H-terminated Si(100)-(2×1), one H per dimer atom, etch step H(g) → H (on its neighbour Ge), with the surface's Si-Ge parted (the first reaction of H• near the Si-Ge back bond of (*Ge)2(*SiH)SiH; Ge in place of two of the site's Si neighbours), A = 1.18 nm² per surface cell by rev-vdW-DF2//r2SCAN+rVV10 (remark: not checked against measurements) → ΔE from the separated reactants to the product -0.99 eV
*HCO → *CO + *H on the Al/Sc-terminated Al3Sc(111) facet by optB88-vdW//rev-vdW-DF2 (remark: not checked against measurements) → reaction energy with each species adsorbed separately 0.21 eV
amorphous TiO2 surface bearing 4.1 OH groups per nm², reaction O-[C3H9Si]* + Ti(NMe2)4 → O-Ti(NMe2)3* + [C3H9Si]NMe2 (Ti(NMe2)4 = tetrakis(dimethylamido)titanium) at a full inhibitor layer of (dimethylamino)trimethylsilane (bound by SiMe3(NMe2) + H* → SiC3H9* + C2H7N; 3.4 per nm²), slab cell with a surface area of 1.46 nm² by optB88-vdW//r2SCAN+rVV10 (remark: not checked against measurements; one patch of a glass that a learned potential made; the separated products may be too high) → net reaction energy with reactants and products at infinite separation -0.50 eV
reaction cyclo[CH2CH2CH2CHCH]* → cyclo[CH2CH2CHCHCH]* + H* on Si-terminated C49-TiSi2(021) (axes a < c < b) by r2SCAN+rVV10//rev-vdW-DF2 (remark: not checked against measurements) → reaction energy with each species adsorbed separately 0.39 eV
the reaction CH3CH2O* → CH3CHO* + H* on Rh(111) by RPBE//rev-vdW-DF2 (remark: not checked against measurements) → reaction energy with each species adsorbed separately 0.02 eV
amorphous SiO2 surface bearing 4.1 OH groups per nm², reaction [C5H13O2Si]* + Ru(chd)(CO)3 → [C5H13O2Si]Ru(chd)(CO)2* + CO (Ru(chd)(CO)3 = tricarbonyl(1,3-cyclohexadiene)ruthenium) at a full inhibitor layer of trimethoxy(propyl)silane (bound by Si(nPr)(OMe)3 + H* → SiC5H13O2* + CH4O; 2.8 per nm²), slab cell with a surface area of 1.45 nm² by rev-vdW-DF2//r2SCAN+rVV10 (remark: not checked against measurements; one patch of a glass that a learned potential made; the slab has a lower form) → energy of the adsorbed products relative to the separated reactants 1.21 eV, net reaction energy with reactants and products at infinite separation 1.31 eV
amorphous Si3N4 with 4.3 NH2 and 4.3 NH per nm², reaction [C3H4F3S]* + MoO2Cl2 → Cl* + [C3H4F3S]MoO2Cl at a full inhibitor layer of CF3C2H4SH (bound by CF3C2H4SH + NH2* → C3H4SF3* + NH3; 3.4 per nm²), less one molecule per cell,, 1.16 nm² cell by r2SCAN+rVV10 (remark: not checked against measurements; its edge-sharing tetrahedra may be unusually reactive; one patch of a glass that a learned potential made; the by-product is still bonded; the reference layer relaxed to a lower form; the slab has a lower form) → reaction energy from separated reactants to an intermediate with the byproduct still bound 0.55 eV
elementary step cyclo-CH(SiH3)CHCHCHCH* → (Cp)* + SiH3* on the Si termination of MnP-type RhSi(011) (lattice parameters b < a < c) by optB88-vdW//rev-vdW-DF2 (remark: not checked against measurements; a pose with a barely broken bond is lower) → reaction energy with each species adsorbed separately -0.38 eV
surface reaction CH2C* + O* ⟶ CHC* + OH* on the Ru(10-11) slab by optB88-vdW//rev-vdW-DF2 (remark: not checked against measurements) → reaction energy with each species adsorbed separately 0.35 eV
otherwise H-passivated Ge(001)-2×1 surface, reaction Cl* + H* → HCl(g) (recombinative desorption) with one atom from each of two neighbouring top atoms that aren't dimerised (GeH-Cl and GeH-H), lateral cell area of 2.56 nm² by HSE06-D3(BJ)//r2SCAN+rVV10 with a ωB97M-V cluster correction (remark: not checked against measurements) → energy change of reaction, final state = separated products 0.60 eV, reaction energy to the adsorbed products, before desorption 0.45 eV, E_des (product) 0.15 eV
the reaction Mo(NH3)I* → MoI* + NH3* on Mo/N-terminated β-Mo2N(001) by optB88-vdW//rev-vdW-DF2 (remark: this method puts whole depositions too far uphill; the program warned about an electronic state) → reaction energy with each species adsorbed separately 0.01 eV
clean molybdenum (110) surface, reaction SiMe2(NMe2)2 → SiMe2(NMe2)* + NMe2* (SiMe2(NMe2)2 = bis(dimethylamino)dimethylsilane), slab cell with a surface area of 1.12 nm² by rev-vdW-DF2//r2SCAN+rVV10 (remark: not checked against measurements) → energy of the adsorbed products relative to the separated reactants -2.21 eV
bare TiN(100), reaction TiCl4 → TiCl3* + Cl*, 1.16 nm² cell by optB88-vdW//r2SCAN+rVV10 (remark: not checked against measurements; the path was followed in a higher electronic state) → energy of the adsorbed products relative to the separated reactants -2.97 eV
amorphous HfO2 with 6.7 OH per nm², reaction Hf(NMe2)4 → HfC8H24N4(H)* (in which the surface's O-H bond parts, with what it took from the surface in brackets; Hf(NMe2)4 = tetrakis(dimethylamido)hafnium) at a full inhibitor layer of iodoethane (bound by EtI → C2H5* + I*; 1.7 per nm²), less one molecule per cell,, 1.19 nm² cell by r2SCAN+rVV10 (remark: not checked against measurements; one patch of a glass that a learned potential made) → energy of the adsorbed products relative to the separated reactants -2.35 eV
splitting of the PtI adsorbate into platinum and iodine adatoms on the silicon-terminated (011) face of PtSi (unit-cell edges b < a < c) by optB88-vdW//rev-vdW-DF2 (remark: this method puts whole depositions too far uphill) → reaction energy with each species adsorbed separately 0.15 eV
the reaction Al(CH3CH(CH2)CH3)* → Al* + CH3CH(CH2)CH3* on Al/Rh-terminated RhAl(110) by optB88-vdW//rev-vdW-DF2 (remark: this method puts whole depositions too far uphill) → reaction energy with each species adsorbed separately 0.89 eV
AlN (amorphous), reaction Al-N + H2 → Al-H + H-N of one molecule with one Al-N bond, one site selected for a low-lying product, d(Al–N) = 1.79 Å, ∠Al–N–Al = 107° and 136° involving this bond, attacked Al with 4 N neighbors, leaving N with 3 Al by r2SCAN on r2SCAN+rVV10 geometries (remark: the same calculation in r2SCAN+rVV10 missed its lab check on reaction energies; a learned potential made the glass; other bonds change too; the search is unsure in glasses with a metal; the attacked bond doesn't fully break) → energy change on reaction, starting from the free gas and the gas-free glass (negative when favoured) -0.87 eV
*CHNC(CH3)NC → *CNC(CH3)NC + *H on the Co/Si-terminated CoSi(100) facet by RPBE//rev-vdW-DF2 (remark: not checked against measurements) → reaction energy with each species adsorbed separately 0.12 eV
clean copper (111) surface, reaction Ru(tmm)(CO)3 → Ru(tmm)(CO)2* + CO* (Ru(tmm)(CO)3 = tricarbonyl(trimethylenemethane)ruthenium) at a full inhibitor layer of CF3COOH (bound by CF3COOH → C2O2F3* + ½ H2; 6.1 per nm²), slab cell with a surface area of 1.48 nm² by optB88-vdW//r2SCAN+rVV10 (remark: not checked against measurements; a surface atom is drawn up, over an unknown barrier) → energy of the adsorbed products relative to the separated reactants 1.23 eV
borosilicate glass with an atomic ratio B:Si = 4:15 (modeled as Si30B8O72), reaction Si-O + H2O → Si-OH + H-O of one molecule with one Si-O bond, lowest identified by screening such bonds by r2SCAN+rVV10 (remark: this method missed its lab check on reaction energies; the glass is a bond-switching model) → energy change on reaction, starting from the free gas and the gas-free glass (negative when favoured) -0.83 eV
amorphous Al2O3, reaction Al-O + NH3 → Al-NH2 + H-O of one molecule with one Al-O bond, at one 1.77 Å bond picked as typical, with the attacked Al bonded to 4 O, and the leaving O to 3 Al at angles of 115° and 118° to the bond by rev-vdW-DF2 on r2SCAN+rVV10 geometries (remark: the same calculation in r2SCAN+rVV10 missed its lab check on reaction energies; a learned potential made the glass; other bonds change too; the search is unsure in glasses with a metal; the attacked bond doesn't fully break) → energy change on reaction, starting from the free gas and the gas-free glass (negative when favoured) 2.04 eV
reaction Ir(EtCp)* + H* → Ir* + EtCpH* on Si-terminated IrSi(011) (axes b < a < c), EtCpH: 1-ethylcyclopentadiene by rev-vdW-DF2 (remark: this method puts whole depositions too far uphill) → reaction energy with each species adsorbed separately 1.03 eV
the reaction SiBr3CH3* → SiBr2CH3* + Br* on Si-terminated NbSi2(10-12) by r2SCAN+rVV10//rev-vdW-DF2 (remark: not checked against measurements) → reaction energy with each species adsorbed separately -1.22 eV
scission of CH3CC* into CH2CC* and H* on the (100) face of the δ phase of Ni2Si terminated by Ni (axes b < a < c) by rev-vdW-DF2 (remark: not checked against measurements) → reaction energy with each species adsorbed separately 0.46 eV